Q: What does r2SCAN give for the S_N substitutional at a three-Ga-backed N dangling-bond site near a Si$_{3}$N$_{4}$/polar-face GaN interface (1.0 Å from the Si$_{3}$N$_{4}$/N-face GaN(000$\bar{1}$) interface (interface 2), on the GaN side) (remark: one site in one model; shallow levels aren't counted; the carrier is trapped on other atoms nearby)?
A: The equilibrium charge state with E$_{F}$ = E$_{VBM}$ of GaN is 1 e and the equilibrium charge state with E$_{F}$ at the conduction band edge of GaN is 0.00 e.

Q: What does HSE06 give for a Ga vacancy near the interface of Al2O3 on GaN(0001) (3.4 Å into the GaN from interface 1, the Ga face, (0001), of GaN against Al2O3) (remark: one site in one model; shallow levels aren't counted; the defect moves or rebonds away from this site; includes a wider rearrangement of the stack)?
A: The equilibrium charge state with E$_{F}$ = E$_{VBM}$ of GaN is 4 e and the equilibrium charge state with E$_{F}$ at the conduction band edge of GaN is -3 e.

Q: What does HSE06 give for an N vacancy near the interface of Al2SiO5 on GaN(0001) (3.5 Å into the GaN from interface 2, the N face, (000-1), of GaN against Al2SiO5, at a site bonded to 4 Ga) (remark: one site in one model; shallow levels aren't counted)?
A: The equilibrium charge state with E$_{F}$ = E$_{VBM}$ of GaN is 3 e and the equilibrium charge state with E$_{F}$ at the conduction band edge of GaN is 1 e.

Task: estimate the HSE06 result for an O interstitial near the HfO$_{2}$/GaN(0001) interface (0.5 Å into the GaN from interface 1, the Ga face, (0001), of GaN against HfO2, bonded to 4 Ga at charge +1, bonded to 1 Ga + 1 Hf + 1 N at charge 0) (remark: one site in one model; shallow levels aren't counted; includes a wider rearrangement of the stack; the defect moves or rebonds away from this site; its depth differs with its charge).
Answer: equilibrium charge state with E$_{F}$ = E$_{VBM}$ of GaN 1 e and equilibrium charge state with E$_{F}$ at the conduction band edge of GaN 0.00 e

Task: estimate the HSE06 result for V_Ga near the interface of SiO$_{2}$ on polar GaN surfaces (depth 1.2 Å in GaN, interface 2 = N-polar (000$\bar{1}$) GaN meeting SiO$_{2}$, 4 N nearest neighbours) (remark: one site in one model; shallow levels aren't counted; the defect moves or rebonds away from this site; includes a wider rearrangement of the stack).
Answer: equilibrium charge state with E$_{F}$ = E$_{VBM}$ of GaN 3 e and equilibrium charge state with E$_{F}$ at the conduction band edge of GaN -3 e